formula & symmetry & case & theory & remark & enthalpy difference with respect to the P-6m2 structure [meV per atom] \\
\hline
lithium indate & P63/mmc & under 4 GPa pressure & PBEsol & doubtful: it includes the strain energy of another functional's geometry & 80.09 \\